We ran RPA@r²SCAN on Cu8SnSi (P4/m) and found that its alloy formation enthalpy from the I4/m parent compounds Cu4Si and Cu4Sn is 2.542 meV per atom.